When a (112̄0)-oriented LiTl₂GaF₆ surface (P3̄m1, trigonal) (5.9 Å thick layer) is calculated with DFT (r2SCAN), the surface energy is 0.13 J/m². When a (112̄0)-oriented ZnGaAsS surface (R3m, rhombohedral) (9.8 Å thick layer) is calculated with hybrid DFT (HSE06), the surface energy is 0.54 J/m².